Q: What does r2SCAN+rVV10 give for a-InSbTeSe (atomic ratio In:Sb:Te:Se = 17:12:63:8) (remark: a learned potential made the glass; its conductivities tend to be high)?
A: The κ_min (Cahill-Pohl, 300 K) is 0.24 W/mK, the high-T Cahill-Watson-Pohl minimum thermal conductivity is 0.25 W/mK, the longitudinal speed of sound is 2.30 km/s and the S-wave velocity is 1.23 km/s.